CH<sub>3</sub>CCHC(CH<sub>3</sub>)O* on Co/Si-terminated CoSi<sub>2</sub>(110) was studied in rev-vdW-DF2, where its nearest surface Si distance from adsorbate C equals 1.88 Å, its nearest surface Co distance from adsorbate C equals 2.10 Å, its nearest surface Si distance from adsorbate O equals 1.74 Å, its max. C-C bond length (adsorbate) equals 1.51 Å and its C–O bond distance in the adsorbate equals 1.35 Å.

SiCl2N(C(CH3)(NCH(CH3)2))(CH(CH3)2) adsorbed on Ni/Si-terminated NiSi(010) (axes b < a < c) was studied in rev-vdW-DF2, where its nearest surface Si distance from adsorbate C equals 1.99 Å, its nearest surface Si distance from adsorbate N equals 1.77 Å, its nearest surface Ni distance from adsorbate N equals 2.25 Å, its nearest surface Ni distance from adsorbate Si equals 2.22 Å, its adsorbate C–C bond length equals 1.53 Å and its longest C–N bond in the adsorbed species equals 1.57 Å.